pristine Ta(110), surface Ta atom (bonded to 9 Ta, and to N of the adsorbate; 0.1 Å above the adsorbate-free surface's top heavy atom; one of 2 alike) beside adsorbed atomic N, coverage 0.81 × 10¹⁴ cm⁻² | r²SCAN ΔSCF on r²SCAN+rVV10 geometries | BE(Ta 4f7/2) relative to the Fermi edge with single-line experimental calibration: 22.08 eV | Ta 4f7/2 core-level shift with respect to the substrate line: 0.52 eV | initial-state component of the Ta 4f7/2 binding energy shift with respect to the substrate line: 0.58 eV | relaxation contribution to the Ta 4f7/2 chemical shift with respect to the substrate peak: -0.06 eV